{"compound": "Co10Be11Al5", "space_group": "P4/mmm", "method": "PBEsol", "shear modulus [GPa]": 127, "tensile modulus [GPa]": 309}
{"compound": "Mn3Pd(0001) surface", "space_group": "P63/mmc", "method": "r2SCAN", "WF [eV]": 4.48}
{"compound": "ScRuSn2", "space_group": "P42/mnm", "method": "r2SCAN", "remark": "the magnetic order is undecided", "net magnetization [μB/atom]": 0.00}
{"compound": "Sn2SbO6", "space_group": "P42/mnm", "method": "r2SCAN+rVV10", "calculated energy gap [eV]": 0.00}
{"compound": "Mg3NiSb", "space_group": "P63/m", "method": "r2SCAN+rVV10", "D_calc [g/cm3]": 4.03, "E_compound − E_competing phases [meV/atom]": 115, "cohesive energy of the solid [eV atom⁻¹]": 2.82, "D(EF) [per eV per atom]": 0.38}
{"compound": "MnGeS3", "space_group": "I-42d", "method": "r2SCAN+rVV10", "D_calc [g/cm3]": 3.33, "E_compound − E_competing phases [meV/atom]": 25, "cohesive energy of the solid [eV atom⁻¹]": 4.02}
{"compound": "Co3Ni", "space_group": "P63/mmc", "system": "double counting: fixed, bands: r2scan, kelvin: 600", "method": "r2SCAN+DMFT at 600 K with a fixed double counting, paramagnetic", "PM-state E_gap (DMFT) [eV]": 0.0, "largest long-lived local moment along one axis in paramagnetic DMFT [μ_B]": 0.76, "largest equal-time local moment ⟨m_z²⟩^(1/2) from dynamical mean-field theory (DMFT) [μ_B]": 1.58}
{"compound": "MoFe3Al6Si2(112) surface", "space_group": "P4/nmm", "method": "r2SCAN", "WF [eV]": 4.60}
{"compound": "Ba3RhAs3", "space_group": "P21/m", "system": "non-spin-polarized", "method": "r2SCAN", "D_calc [g/cm3]": 5.53, "cohesive energy of the solid [eV atom⁻¹]": 3.87, "D(EF) [per eV per atom]": 0.616}
{"compound": "BaCaRe2O6", "space_group": "Pmc21", "method": "HSE06", "maximum local magnetic moment [μ_B]": 1.28, "saturation magnetization [T]": 0.00, "energy of the lowest non-ferromagnetic order relative to the ferromagnetic state [meV per magnetic atom]": -404}
{"compound": "BiPaCl8(100) surface", "space_group": "Pnma", "method": "r2SCAN+rVV10", "γ_surf [J m-2]": 0.08}
{"compound": "ZrMo2N4", "space_group": "Cmc21", "method": "r2SCAN", "E_form [eV atom⁻¹]": -1.08}
{"compound": "YNi3Al4O12", "space_group": "Im-3", "method": "r2SCAN", "E_form [eV atom⁻¹]": -2.50}
{"compound": "Li4O3", "space_group": "R3m", "method": "r2SCAN", "magnitude of the spin polarization at the Fermi level [%]": 22}
{"compound": "FeAlSi2", "space_group": "Cmcm", "method": "r2SCAN", "E_form [eV atom⁻¹]": -0.16}
{"compound": "Mo5B3(001) surface", "space_group": "I4/mcm", "method": "r2SCAN", "γ_surf [J m-2]": 3.03}
{"compound": "TlCaF5", "space_group": "C2/c", "method": "G0W0 from r2SCAN, before the exciton", "calculated QP gap Eg (G₀W₀, no e–h interaction) [eV]": 6.99}
{"compound": "MgBe3O4", "space_group": "I-42m", "method": "HSE06", "E_form [eV atom⁻¹]": -2.72}
{"compound": "SrInRuO5", "space_group": "C2/m", "method": "r2SCAN", "D_calc [g/cm3]": 6.18, "E_compound − E_competing phases [meV/atom]": 66, "cohesive energy of the solid [eV atom⁻¹]": 4.96}
{"compound": "Y3CoFe3O10", "space_group": "C2/m", "method": "r2SCAN", "cell volume per atom [Å³ per atom]": 12.4}
{"compound": "Li4CoFeS4", "space_group": "Pm", "method": "r2SCAN", "D_calc [g/cm3]": 2.58, "E_compound − E_competing phases [meV/atom]": 47, "cohesive energy of the solid [eV atom⁻¹]": 3.83}
{"compound": "YCu4In", "space_group": "F-43m", "method": "r2SCAN", "shear modulus [GPa]": 56.9, "tensile modulus [GPa]": 146}
{"compound": "ScTi9N9", "space_group": "P-1", "method": "r2SCAN", "cell volume per atom [Å³ per atom]": 10.1}
{"compound": "NaAgXeO2", "space_group": "P-1", "method": "r2SCAN", "D_calc [g/cm3]": 4.18, "E_compound − E_competing phases [meV/atom]": 36, "cohesive energy of the solid [eV atom⁻¹]": 2.55}